First-principles data

With r2SCAN+U, we obtain for Zr3TiF15 [C2/c, No. 15] an average atomic basin volume of zirconium from Bader analysis of 9.2 Å^3, an average atomic basin volume of titanium from Bader analysis of 8.2 Å^3 and an average atomic basin volume of fluorine from Bader analysis of 12.9 Å^3.
With DFT (r2SCAN), we obtain for Ti3Nb4V2 [P-1, No. 2] an average atomic basin volume of titanium from Bader analysis of 13.3 Å^3, an average atomic basin volume of niobium from Bader analysis of 20.2 Å^3 and an average atomic basin volume of vanadium from Bader analysis of 16.1 Å^3.
Calculations on Ti3Ni2Cu [Cmmm, No. 65] with DFT (r2SCAN) yield an average atomic basin volume of titanium from Bader analysis of 10.6 Å^3, an average atomic basin volume of nickel from Bader analysis of 17.2 Å^3 and an average atomic basin volume of copper from Bader analysis of 16.2 Å^3.
Calculations on La5Y3P8 [R-3m, No. 166] with r2SCAN+rVV10 yield an average atomic basin volume of lanthanum from Bader analysis of 21.8 Å^3, an average atomic basin volume of yttrium from Bader analysis of 15.8 Å^3 and an average atomic basin volume of phosphorus from Bader analysis of 32.1 Å^3.
With DFT (r2SCAN), we obtain for Tl2Zr3OF12 [R-3m] an average atomic basin volume of thallium from Bader analysis of 29.2 Å^3, an average atomic basin volume of zirconium from Bader analysis of 9.4 Å^3, an average atomic basin volume of oxygen from Bader analysis of 12.9 Å^3 and an average atomic basin volume of fluorine from Bader analysis of 13.2 Å^3.
With DFT (r2SCAN), we obtain for Ag15ZnIn4 [P4/mmm, No. 123] an average atomic basin volume of silver from Bader analysis of 18.2 Å^3, an average atomic basin volume of zinc from Bader analysis of 14.0 Å^3 and an average atomic basin volume of indium from Bader analysis of 18.4 Å^3.
Calculations on La2Pd3GaAs4 [P-4m2, No. 115] with DFT (r2SCAN) yield an average atomic basin volume of lanthanum from Bader analysis of 22.2 Å^3, an average atomic basin volume of palladium from Bader analysis of 19.2 Å^3, an average atomic basin volume of gallium from Bader analysis of 17.0 Å^3 and an average atomic basin volume of arsenic from Bader analysis of 20.7 Å^3.
Calculations on Mn3Al5 [Cmmm, No. 65] with DFT (r2SCAN) yield an average atomic basin volume of manganese from Bader analysis of 15.9 Å^3 and an average atomic basin volume of aluminum from Bader analysis of 13.1 Å^3.
With r2SCAN+U+rVV10, we obtain for TlHgMnCl5 [C2/c, No. 15] an average atomic basin volume of thallium from Bader analysis of 31.2 Å^3, an average atomic basin volume of mercury from Bader analysis of 20.4 Å^3, an average atomic basin volume of manganese from Bader analysis of 14.2 Å^3 and an average atomic basin volume of chlorine from Bader analysis of 31.4 Å^3.
With r2SCAN+rVV10, we obtain for K4U3TiS8 [R-3m, No. 166] an average atomic basin volume of potassium from Bader analysis of 20.6 Å^3, an average atomic basin volume of uranium from Bader analysis of 20.8 Å^3, an average atomic basin volume of titanium from Bader analysis of 12.1 Å^3 and an average atomic basin volume of sulfur from Bader analysis of 30.9 Å^3.
With r2SCAN+rVV10, we obtain for Na2TlYCl6 [R-3] an average atomic basin volume of sodium from Bader analysis of 9.5 Å^3, an average atomic basin volume of thallium from Bader analysis of 32.2 Å^3, an average atomic basin volume of yttrium from Bader analysis of 13.9 Å^3 and an average atomic basin volume of chlorine from Bader analysis of 35.8 Å^3.
With r2SCAN+rVV10, we obtain for BaZr2Se4 [Cmcm] an average atomic basin volume of barium from Bader analysis of 25.4 Å^3, an average atomic basin volume of zirconium from Bader analysis of 14.9 Å^3 and an average atomic basin volume of selenium from Bader analysis of 30.7 Å^3.
Calculations on Y11Ni4Zn9 [Cmmm] with DFT (r2SCAN) yield an average atomic basin volume of yttrium from Bader analysis of 17.1 Å^3, an average atomic basin volume of nickel from Bader analysis of 20.8 Å^3 and an average atomic basin volume of zinc from Bader analysis of 25.6 Å^3.
With r2SCAN+rVV10, we obtain for Ba3Ga2Te6 [C2/c, No. 15] an average atomic basin volume of barium from Bader analysis of 29.9 Å^3, an average atomic basin volume of gallium from Bader analysis of 16.9 Å^3 and an average atomic basin volume of tellurium from Bader analysis of 46.4 Å^3.
With DFT (r2SCAN), we obtain for C15 CaPd2 [Fd-3m] an average atomic basin volume of calcium from Bader analysis of 13.6 Å^3 and an average atomic basin volume of palladium from Bader analysis of 21.4 Å^3.
Calculations on Sr2MgNi16 [R3m, No. 160] with DFT (r2SCAN) yield an average atomic basin volume of strontium from Bader analysis of 15.9 Å^3, an average atomic basin volume of magnesium from Bader analysis of 5.1 Å^3 and an average atomic basin volume of nickel from Bader analysis of 13.2 Å^3.